Calculated properties

Q: What does DD-PBE0 on HSE06 geometries give for the N_O-Cuᵢ complex in corundum (alumina) (charge +1, spin 1/2, about C1 symmetry, nucleus: O with 4 Al at 1.91 to 2.08 Å and 1 Cu at 1.96 Å, 1.96 Å from the atom with the most spin)?
A: The ¹⁷O isotropic hyperfine coupling constant is -32.0 MHz, the ¹⁷O dipolar hyperfine coupling T (A∥ = a_iso + 2T) is -10.4 MHz, the e²qQ/h for ¹⁷O is 2.19 MHz and the local spin population from Voronoi analysis is 0.051 electrons.